Calculations on the band of the antisymmetric C-H stretch of CH3 bonded to N (the 2nd highest in wavenumber of 3 such; 2 modes per cell) at the reacting site before the step O-H* + (O)2Hf(NEtMe)2* → (O)3Hf(NEtMe)* + HNEtMe (earlier: Hf(NEtMe)4 binds at O-H and loses NEtMe as HNEtMe, then the grafted group loses NEtMe as HNEtMe to another O-H) on amorphous SiO2 slab bearing 4.1 OH per square nanometer of surface (in-plane cell area of 1.5 nm²) with rev-vdW-DF2 (remark: not checked against measurements; one small patch, and a learned potential made the glass) yield an IIR per cell (E ⊥ surface) of 4.1 km/mol.
Calculations on the band of the bend of H bonded to two Si (mixed with the bend of SiH bonded to two Si; the higher in wavenumber of 2 such; one mode per cell) at the reacting site after the step H* + H* → H2(g) (with both atoms from the first of two neighbouring top atoms that aren't dimerised (SiH-H and SiH-H); each site atom also has an outer H) on H-passivated Si(001)-2×1 (in-plane cell area of 2.4 nm²) with r²SCAN+rVV10 (remark: not checked against measurements; the product may have lower forms) yield an IIR per cell (E ⊥ surface) of 0.7 km/mol.